{"compound": "rhombohedral Zn2Zr3La2", "space_group": "R3m", "system": "(11-20)-oriented surface, 5.1 Å thick film", "method": "r2SCAN+SOC", "electronic density of states near the Fermi level (within about 0.2 eV) [states/eV per atom]": 1.125}